We ran harmonic transition-state theory on rev-vdW-DF2 on *CH3N(CH)CH3 → *CH3N(C)CH3 + *H over W(110) (remark: this method missed its lab check on barriers) and found that its log10 of the forward rate constant in s⁻¹ at 200 °C is 10.2, its log10 of the forward rate constant in s⁻¹ at 300 °C is 10.8, its log10 of the forward rate constant in s⁻¹ at 400 °C is 11.2 and its log10 of the backward rate constant in site⁻¹ s⁻¹ at 300 °C and unit coverages is 4.7.

When CH3C(CH2)(CH3)N* → CH3C(CH2)CH3* + N* on the Si-terminated Mo3Si(110) surface is calculated with harmonic transition-state theory on optB88-vdW//rev-vdW-DF2 (remark: the same calculation in rev-vdW-DF2 missed its lab check on barriers), the log10 of the forward rate constant in s⁻¹ at 200 °C is 3.6, the log10 of the forward rate constant in s⁻¹ at 300 °C is 5.5, the log10 of the forward rate constant in s⁻¹ at 400 °C is 6.8 and the log10 of the backward rate constant in site⁻¹ s⁻¹ at 300 °C and unit coverages is 10.9.

When cyclo[CCH2CH2CHCHCHCH2CH]* → cyclo[CCH2CHCHCHCHCH2CH]* + H* on θ-CuAl2(001) with Al termination is calculated with harmonic transition-state theory on RPBE//rev-vdW-DF2, the log10 of the forward rate constant in s⁻¹ at 200 °C is 0.8, the log10 of the forward rate constant in s⁻¹ at 300 °C is 3.0, the log10 of the forward rate constant in s⁻¹ at 400 °C is 4.5 and the log10 of the backward rate constant in site⁻¹ s⁻¹ at 300 °C and unit coverages is 4.2.

When breakdown of COOH already adsorbed on Ni/Si-terminated NiSi(111) into CO* and OH* is calculated with harmonic transition-state theory on RPBE//rev-vdW-DF2, the log10 of the forward rate constant in s⁻¹ at 200 °C is 8.5, the log10 of the forward rate constant in s⁻¹ at 300 °C is 9.4, the log10 of the forward rate constant in s⁻¹ at 400 °C is 10.0 and the log10 of the backward rate constant in site⁻¹ s⁻¹ at 300 °C and unit coverages is -0.4.

When *CH3NC(CH3)NCH2O → *CH3NC(CH3)NCHO + *H over Cu(111) is calculated with harmonic transition-state theory on r2SCAN+rVV10//rev-vdW-DF2 (remark: the same calculation in rev-vdW-DF2 missed its lab check on barriers), the log10 of the forward rate constant in s⁻¹ at 200 °C is 5.2, the log10 of the forward rate constant in s⁻¹ at 300 °C is 6.6, the log10 of the forward rate constant in s⁻¹ at 400 °C is 7.6 and the log10 of the backward rate constant in site⁻¹ s⁻¹ at 300 °C and unit coverages is 2.3.

When the reaction MoO2Br2* + H* → MoO2Br* + HBr* on Mo(111) is calculated with harmonic transition-state theory on r2SCAN+rVV10//rev-vdW-DF2 (remark: the same calculation in rev-vdW-DF2 missed its lab check on barriers; probably too high; no saddle, and the path may rise further), the log₁₀(k1/s⁻¹), forward step, per site with θ = 1 for each adsorbed reactant, T = 200 °C is -11.8, the log₁₀(k1/s⁻¹), forward step, per site with θ = 1 for each adsorbed reactant, T = 300 °C is -7.1, the log₁₀(k1/s⁻¹), forward step, per site with θ = 1 for each adsorbed reactant, T = 400 °C is -3.8 and the log10 of the backward rate constant in site⁻¹ s⁻¹ at 300 °C and unit coverages is 10.8.

We ran harmonic transition-state theory on RPBE//rev-vdW-DF2 on the decomposition CHOH* → HCO* + H* over Al-terminated γ-TiAl(110) and found that its log10 of the forward rate constant in s⁻¹ at 200 °C is 8.7, its log10 of the forward rate constant in s⁻¹ at 300 °C is 9.4, its log10 of the forward rate constant in s⁻¹ at 400 °C is 10.0 and its log10 of the backward rate constant in site⁻¹ s⁻¹ at 300 °C and unit coverages is 0.1.

When CH3CH(O)CH2NC_ad → CH2CH(O)CH2NC_ad + H_ad on δ-Ni2Si (100) (Ni-terminated, axes b < a < c) is calculated with harmonic transition-state theory on RPBE//rev-vdW-DF2, the log10 of the forward rate constant in s⁻¹ at 200 °C is 3.8, the log10 of the forward rate constant in s⁻¹ at 300 °C is 5.5, the log10 of the forward rate constant in s⁻¹ at 400 °C is 6.6 and the log10 of the backward rate constant in site⁻¹ s⁻¹ at 300 °C and unit coverages is 9.3.

When *NH2N → *NH2 + *N over Rh(111) is calculated with harmonic transition-state theory on RPBE//rev-vdW-DF2, the log10 of the forward rate constant in s⁻¹ at 200 °C is 4.0, the log10 of the forward rate constant in s⁻¹ at 300 °C is 5.5, the log10 of the forward rate constant in s⁻¹ at 400 °C is 6.6 and the log10 of the backward rate constant in site⁻¹ s⁻¹ at 300 °C and unit coverages is -1.9.

When the reaction CH3OH* + F* → CH3O* + HF* on Ru(0001) is calculated with harmonic transition-state theory on RPBE//rev-vdW-DF2 (remark: a lower minimum lies just before the saddle), the log₁₀(k1/s⁻¹), forward step, per site with θ = 1 for each adsorbed reactant, T = 200 °C is 11.0, the log₁₀(k1/s⁻¹), forward step, per site with θ = 1 for each adsorbed reactant, T = 300 °C is 11.3 and the log₁₀(k1/s⁻¹), forward step, per site with θ = 1 for each adsorbed reactant, T = 400 °C is 11.6.

When the reaction SiCl2OC(CH3)(CHC(CH3)(O))* → acac* + SiCl2* on Si-terminated IrSi(011) (axes b < a < c) (acac: acetylacetonate) is calculated with harmonic transition-state theory on RPBE//rev-vdW-DF2, the log10 of the forward rate constant in s⁻¹ at 200 °C is 3.7, the log10 of the forward rate constant in s⁻¹ at 300 °C is 5.3, the log10 of the forward rate constant in s⁻¹ at 400 °C is 6.5 and the log10 of the backward rate constant in site⁻¹ s⁻¹ at 300 °C and unit coverages is 5.0.

We ran harmonic transition-state theory on optB88-vdW//rev-vdW-DF2 on *C2H4 → *CH2CH + *H over Ir(211) (remark: the same calculation in rev-vdW-DF2 missed its lab check on barriers) and found that its log10 of the forward rate constant in s⁻¹ at 200 °C is 10.1, its log10 of the forward rate constant in s⁻¹ at 300 °C is 10.6, its log10 of the forward rate constant in s⁻¹ at 400 °C is 10.9, its log10 of the backward rate constant in site⁻¹ s⁻¹ at 300 °C and unit coverages is 7.1 and its log₁₀ of the surface reaction probability per collision from the gas phase at 300 °C is 0.0.

When the reaction Al(CH3CH(CH2)CH3)Cl2* → Al(CH3CH(CH2)CH3)Cl* + Cl* on Al/Ni-terminated NiAl(110) is calculated with harmonic transition-state theory on rev-vdW-DF2 (remark: this method missed its lab check on barriers), the log10 of the forward rate constant in s⁻¹ at 200 °C is 8.3, the log10 of the forward rate constant in s⁻¹ at 300 °C is 9.1, the log10 of the forward rate constant in s⁻¹ at 400 °C is 9.7, the log10 of the backward rate constant in site⁻¹ s⁻¹ at 300 °C and unit coverages is 11.7 and the log₁₀ of the surface reaction probability per collision from the gas phase at 300 °C is 0.0.

We ran harmonic transition-state theory on r2SCAN+rVV10//rev-vdW-DF2 on MoO(NH3)Cl* → MoO(NH3)* + Cl* on the Mo/N-terminated β-Mo2N(001) surface (remark: the same calculation in rev-vdW-DF2 missed its lab check on barriers) and found that its log10 of the forward rate constant in s⁻¹ at 200 °C is 5.4, its log10 of the forward rate constant in s⁻¹ at 300 °C is 6.8, its log10 of the forward rate constant in s⁻¹ at 400 °C is 7.7 and its log10 of the backward rate constant in site⁻¹ s⁻¹ at 300 °C and unit coverages is 11.9.

We ran harmonic transition-state theory on RPBE//rev-vdW-DF2 on CH3CC* dissociation to CH2CC* + H* over ε-TaN(10-11) with N termination and found that its log10 of the forward rate constant in s⁻¹ at 200 °C is 8.5, its log10 of the forward rate constant in s⁻¹ at 300 °C is 9.3, its log10 of the forward rate constant in s⁻¹ at 400 °C is 9.8 and its log10 of the backward rate constant in site⁻¹ s⁻¹ at 300 °C and unit coverages is 2.1.

We ran harmonic transition-state theory on RPBE//rev-vdW-DF2 on the CH2CCCCH2* → CH2CC* + CH2C* step on the ScSi(010) slab with Sc and Si in its terminating layer (bulk axis order c < a < b) and found that its log10 of the forward rate constant in s⁻¹ at 200 °C is -2.1, its log10 of the forward rate constant in s⁻¹ at 300 °C is 0.5, its log10 of the forward rate constant in s⁻¹ at 400 °C is 2.3, its log10 of the backward rate constant in site⁻¹ s⁻¹ at 300 °C and unit coverages is 3.0 and its log₁₀ of the surface reaction probability per collision from the gas phase at 300 °C is 0.0.